Q: What does LDA give for Ag1 Ba1 Li2 Zn1 in No. 107?
A: The D(E) averaged from about 0.2 eV below to about 0.2 eV above E_F is 0.554 states/eV per atom.